DFT results

At the r2SCAN+rVV10 level, VPt2Se3 [P2_1/m] shows an average Bader volume of Pt of 19.4 Å3, an average Bader volume of V of 9.8 Å3 and an average Bader volume of Se of 25.5 Å3.
At the r2SCAN+rVV10 level, C16H10CrO6S [P21/m] shows an average Bader volume of Cr of 7.9 Å3, an average Bader volume of H of 6.4 Å3, an average Bader volume of C of 10.3 Å3, an average Bader volume of O of 18.0 Å3 and an average Bader volume of S of 26.1 Å3.
According to r²SCAN, ScPd6Si4 [P-6m2] has an average Bader volume of Sc of 11.5 Å3, an average Bader volume of Pd of 17.1 Å3 and an average Bader volume of Si of 12.5 Å3.
At the r²SCAN level, Sc7NCl12 [R-3] shows an average Bader volume of Sc of 10.8 Å3, an average Bader volume of N of 16.3 Å3 and an average Bader volume of Cl of 27.8 Å3.
According to r2SCAN+rVV10, C10H7Br5O2 [Cc] has an average Bader volume of C of 8.9 Å3, an average Bader volume of H of 6.0 Å3, an average Bader volume of O of 15.7 Å3 and an average Bader volume of Br of 33.6 Å3.
According to r²SCAN, hexagonal close-packed lanthanum has an average Bader volume of La of 39.1 Å3.
At the r²SCAN level, ZrSc4Y [Amm2] shows an average Bader volume of Y of 30.4 Å3, an average Bader volume of Sc of 19.5 Å3 and an average Bader volume of Zr of 43.1 Å3.
According to r²SCAN, CdCs2P2O7 [Pnma] has an average Bader volume of Cs of 37.1 Å3, an average Bader volume of Cd of 16.4 Å3, an average Bader volume of P of 2.9 Å3 and an average Bader volume of O of 17.6 Å3.
According to r2SCAN+rVV10, AuBaAs2 [Cmcm] has an average Bader volume of Ba of 26.3 Å3, an average Bader volume of Au of 23.4 Å3 and an average Bader volume of As of 24.6 Å3.
According to r²SCAN, Hf2Cu2Al3 [Cmcm] has an average Bader volume of Hf of 16.2 Å3, an average Bader volume of Cu of 17.2 Å3 and an average Bader volume of Al of 15.3 Å3.
According to r2SCAN+rVV10, La2ZnInSe5 [Cmc21] has an average Bader volume of La of 21.7 Å3, an average Bader volume of Zn of 13.4 Å3, an average Bader volume of In of 20.6 Å3 and an average Bader volume of Se of 29.7 Å3.
According to r2SCAN+rVV10, GdTl3I6 [C2] has an average Bader volume of Tl of 33.3 Å3, an average Bader volume of Gd of 18.5 Å3 and an average Bader volume of I of 52.1 Å3.
According to r²SCAN, Ga3Ho [Pm-3m] has an average Bader volume of Ho of 15.9 Å3 and an average Bader volume of Ga of 19.7 Å3.
According to r²SCAN, IrFeZrHf [F-43m] has an average Bader volume of Hf of 13.5 Å3, an average Bader volume of Zr of 13.1 Å3, an average Bader volume of Fe of 16.1 Å3 and an average Bader volume of Ir of 25.2 Å3.
According to r2SCAN+U+rVV10, MgVI6 [R-3m] has an average Bader volume of Mg of 6.2 Å3, an average Bader volume of V of 10.9 Å3 and an average Bader volume of I of 49.0 Å3.
At the r²SCAN level, Pt2PdRhBa8 [Cmmm] shows an average Bader volume of Ba of 41.1 Å3, an average Bader volume of Rh of 47.1 Å3, an average Bader volume of Pd of 47.5 Å3 and an average Bader volume of Pt of 47.5 Å3.
According to r2SCAN+rVV10, Cs2TlScS4 [Fddd] has an average Bader volume of Cs of 40.5 Å3, an average Bader volume of Tl of 24.1 Å3, an average Bader volume of Sc of 11.3 Å3 and an average Bader volume of S of 38.0 Å3.
At the r2SCAN+rVV10 level, MnRbTe2 [I-4m2] shows an average Bader volume of Rb of 28.3 Å3, an average Bader volume of Mn of 16.2 Å3 and an average Bader volume of Te of 46.7 Å3.
According to r2SCAN+U, NpCsCl6 [R-3m] has an average Bader volume of Cs of 39.4 Å3, an average Bader volume of Np of 17.0 Å3 and an average Bader volume of Cl of 35.0 Å3.
At the r²SCAN level, YAl4 [Imma] shows an average Bader volume of Y of 16.2 Å3 and an average Bader volume of Al of 19.5 Å3.
At the r²SCAN level, BiAlRhO6 [P-31c] shows an average Bader volume of Bi of 13.7 Å3, an average Bader volume of Al of 3.1 Å3, an average Bader volume of Rh of 10.4 Å3 and an average Bader volume of O of 12.0 Å3.
According to r²SCAN, Cr2MnCoSe6 [R3] has an average Bader volume of Co of 10.8 Å3, an average Bader volume of Mn of 11.0 Å3, an average Bader volume of Cr of 10.8 Å3 and an average Bader volume of Se of 25.1 Å3.
At the r²SCAN level, ZnBi2O5 [Pbca] shows an average Bader volume of Bi of 16.3 Å3, an average Bader volume of Zn of 10.1 Å3 and an average Bader volume of O of 13.8 Å3.
At the r²SCAN level, Zr3ZnAl2 [P4/mmm] shows an average Bader volume of Zr of 17.4 Å3, an average Bader volume of Zn of 19.7 Å3 and an average Bader volume of Al of 20.8 Å3.